Simulation summary

BaAgZnO3 [Amm2] | r2SCAN meta-GGA | enthalpy of formation -1.57 eV/atom
orthorhombic VCrMn4Co6B6 [Pmm2], (201) face | r2SCAN meta-GGA | surface energy 2.94 J m-2